Computed values

According to DFT-r2SCAN, a Te-on-As substitution complexed with a Zn-on-Ga substitution in zincblende gallium monoarsenide (q = 0) (remark: such values missed their lab check; one k-point can split like atoms by about 0.3 eV) has an initial-state As 3d core-level binding-energy shift relative to the perfect crystal, averaged over 3 atoms 3.0 Å from the defect center of -0.30 eV.